Calculated properties

| Crystal | Case | Theory | Remark | Result |
|---|---|---|---|---|
| gaseous BMe2(tBu) | name: (tert-butyl)dimethylborane | r2SCAN-D4//ωB97X-D3(BJ) | this method's mean absolute error is over its lab check's limit | IP_vert 9.25 eV |
| perovskite BaTiO3 with 4 Bi for Ba and 4 Sc for Ti in 8 formula units | one quasi-random cell, stress-free, space group Cc | r2SCAN+rVV10 | not checked against measurements | fractional contribution of oxygen to the valence band edge 0.80; fractional contribution of bismuth to the valence band edge 0.19; normalised weight w_Ti at the conduction band edge 0.82; normalised weight w_O at the conduction band edge 0.10; normalised weight w_Sc at the conduction band edge 0.07 |
| SiO2-covered Si3N4 | Si atom (bonded to 2 O at 1.61 to 1.64 Å, 1 N at 1.70 Å and 1 Si at 2.42 Å; 1.3 Å from the defect's centre; 0.1 Å into the amorphous Si3N4 from the interface) at an O vacancy (charge -1; spin moment 1 μB; 0.3 Å into the amorphous Si3N4 from the interface) in a stack | PBEsol ΔSCF on HSE06 geometries | atoms' shifts narrowly missed their lab check; one small model of the interface; the carrier is trapped on other atoms nearby; the frozen core made Si's shifts 12% too large in test molecules | Si 2p binding-energy shift excluding final-state screening, vs. the same atom with no defect -0.89 eV; Si 2p chemical shift due to final-state effects, relative to the same atom in the defect-free system -0.50 eV |
| reaction CHC* → CH* + C* on Sc/Si-terminated ScSi(010) (axes c < a < b) | - | RPBE//rev-vdW-DF2 | not checked against measurements | ΔE_rxn (species adsorbed separately) 0.80 eV |
| the reaction RuF5* → RuF4* + F* on Ru(0001) precovered with 13.8 Al per nm² | 1.02 nm² cell | optB88-vdW//rev-vdW-DF2 | the same calculation in rev-vdW-DF2 missed its lab check on clean surfaces' barriers; an adsorbed state may be short-lived; it may split as it lands; further bonds break past the saddle | activation barrier relative to the adsorbed reactant 0.04 eV |
| non-crystalline La2Si2O7 | reaction Si-O + HF → Si-F + H-O of one molecule with one Si-O bond, lowest found in a search over such bonds | rev-vdW-DF2 on r2SCAN+rVV10 geometries | the same calculation in r2SCAN+rVV10 missed its lab check on reaction energies; a learned potential made the glass; the search is unsure in glasses with a metal | energy of reaction from the separated gas molecule and glass, negative when energetically favored -1.18 eV |
| β-Si3N4(0001) with 6.0 NH2 and 6.0 NH per nm² | band of the symmetric N-H stretch of hydrogen-bonded NH2 bonded to Si (one mode per cell) at the reacting site after the step N-H* + Si(nPr)(OMe)3 → N-Si(nPr)(OMe)2* + MeOH, 1.5 nm² cell | r2SCAN+rVV10 | such values missed their lab check in r2SCAN+rVV10; the product may have lower forms | harmonic frequency 3469 cm⁻¹; harmonic vibrational frequency upon H-to-D isotopic substitution 2508 cm⁻¹ |
| SiO2 on Si(001) under 1.5% biaxial tension | Si atom (bonded to 3 Si at 2.35 to 2.52 Å; 2.1 Å from the defect's centre; 8.6 Å into the Si from the interface) at a Si vacancy (charge 0; 7.6 Å into the Si from the interface) in a stack | HSE06 | one small model of the interface | q_IAO(Si) in the ground state 0.01 e |
| H2 adsorbed on the Ir (100) facet | - | optB88-vdW//rev-vdW-DF2 | the same calculation in rev-vdW-DF2 missed its lab check; some starts fell apart, so it may be short-lived | chemisorption or physisorption energy (negative if bound) -0.06 eV |
| interstitial F in amorphous In-Ga-Zn oxide (In:Ga:Zn = 3:1:1) | mean over 5 sites with 2 In around the defect's anion, Fermi level at the conduction band minimum, against ½F2 | HSE06 | a learned potential made the glass; not checked against measurements | ΔE_f (charge -1) -2.93 eV |
| MFM capacitor at V = 0 (film: Pca21 HfO2 (111), both electrodes: Ru (0001)) | 6 cation planes thick, hcp Ru strained to fit the film, abrupt single-domain model, polarization counted from cubic fluorite, with 1/2 O added and 1/2 H added for each outermost cation at its top interface, polarized toward the top interface, planes counted from the interface that the polarization points away from | r2SCAN+rVV10 | not checked against measurements | mean QTAIM charge of the cations in cation plane 1 2.57 e; mean QTAIM charge of the cations in cation plane 2 2.66 e; mean QTAIM charge of the cations in cation plane 3 2.66 e; mean QTAIM charge of the cations in cation plane 4 2.66 e; mean QTAIM charge of the cations in cation plane 5 2.66 e; mean QTAIM charge of the cations in cation plane 6 2.61 e |
| 6-layer stack of WSe2 in AbA BcB CaC AbA CaC BcB stacking | sites lettered from the bottom, anions in capitals | HSE06 on r2SCAN+rVV10 geometries | not checked against measurements | E_VBM(Γ) − E_vac (top side) -5.171 eV; wavefunction weight on layer 1 from the bottom at the valence band edge E_v 1 %; wavefunction weight on layer 2 from the bottom at the valence band edge E_v 8 %; wavefunction weight on layer 3 from the bottom at the valence band edge E_v 27 %; wavefunction weight on layer 4 from the bottom at the valence band edge E_v 40 %; wavefunction weight on layer 5 from the bottom at the valence band edge E_v 21 % |